Formula	Space group	Case	Theory	Cell volume per atom [Å³/atom]
Li2TiWO6	R3	no spin	r²SCAN+U	10.0